{"compound": "VOF", "space_group": "Pmn2₁", "system": "transition: Curie", "method": "PBE+U fit to orders, mean field", "mean-field Curie temperature by the fit to orders [K]": 392}